Calculated properties

Compound	Space group	System	Functional	Remark	Result
AgBaSF	P4/nmm	native F interstitial (F_{i}), in the growth that favours it most	r2SCAN with HSE06 band edges	further charges may be stable	ΔEf(q = +1) with the Fermi energy at the VBM 2.47 eV; ΔEf(q = 0) with the Fermi energy at the VBM 1.52 eV; ΔEf(q = -1) with the Fermi energy at the VBM 2.32 eV
monoclinic ZrO2	P21/c	C on O's site next to Nb on Zr's site	r²SCAN	C_O–Nb_Zr(+7) may not be converged; C_O(+6) may not be converged	binding energy (positive if bound) for C_{O}⁺⁶ + Nb_{Zr}⁺¹ ⇌ (C_{O}-Nb_{Zr})⁺⁷ -0.84 eV